Compound	Symmetry	Theory	Result
Cl1 Gd1 O4 S1	P21/c, No. 14	r²SCAN	mean Gd Bader volume 14.5 Å^3; mean S Bader volume 3.4 Å^3; mean Cl Bader volume 27.9 Å^3; mean O Bader volume 14.2 Å^3
P1 Pt1 Te1	Pbcn, No. 60	r²SCAN+rVV10	cell volume per atom 22.8 Å^3/atom
Ba4ZrTi3O12	R-3m	r²SCAN	electron occupation of the 2p subshell per oxygen atom 5.1; occupied O 2p band centre relative to the VBM -2.11 eV
Nb2 Ni1 Pd1	P4/mmm, No. 123	r²SCAN	intensity reflection coefficient at 450 nm 55 %; intensity reflection coefficient at 550 nm 59 %; intensity reflection coefficient at 633 nm 68 %; intensity reflection coefficient at 650 nm 69 %
Nb3 O10 Pb2 Rb1	P4/mmm, No. 123	r²SCAN	dNN(Nb–O) 1.76 Å; dNN(Pb–O) 2.65 Å; dNN(Rb–O) 3.16 Å
Ac3 Ag1 Hg2	Cmmm, No. 65	r²SCAN	worst-axis ρ0λ 23.4 ×10⁻¹⁶ Ω m²
C16H11CdIN2O	P-1, No. 2	r²SCAN+rVV10	electron band mass 2.40 m0
bradleyite (Na3Mg(CO3)(PO4))	-	r²SCAN	calculated band gap Eg 5.35 eV
B2 Co1 Ir5 Sc2	P4/mbm, No. 127	r²SCAN	g(EF) 0.26 per eV per atom
Ag2 Au2 Sr7	Imm2, No. 44	r²SCAN	mean Sr Bader volume 26.0 Å^3; mean Ag Bader volume 53.7 Å^3; mean Au Bader volume 54.3 Å^3
S8 Si2 Sr1 Y2	Cc, No. 9	r²SCAN	E above hull 0.0 meV per atom; cohesive energy 5.00 eV per atom; density ρ 3.20 g/cc
Hf3 N6 Sc2 Y1	C2/m, No. 12	r²SCAN	formation energy per atom -2.05 eV per atom
pentaboron nonahydride	I4mm, No. 107	r²SCAN+rVV10 shifted to the HSE06 gap	direct absorption edge (α = 1 μm⁻¹) 7.00 eV; calculated absorption threshold measured from the band-gap energy 0.29 eV; direct absorption edge (α = 10 μm⁻¹) 7.29 eV; direct contribution to the absorption coefficient at 589 nm 0.00 per μm; η_max of an ideal 0.5 μm thick solar cell (direct transitions only) 0.0 %
Cl1 La1 Te1	Pnma, No. 62	r²SCAN+rVV10	electron band mass 0.54 m0
Br6 Cd1 Ge1 Tl2	R3, No. 146	r²SCAN with spin–orbit coupling	valence-band spin splitting Δv 1 meV; SOC-induced conduction-band spin splitting 0.00 meV
La2 Nb1 Pt3 Si4	P-4m2, No. 115	r²SCAN	cell volume per atom 18.8 Å^3/atom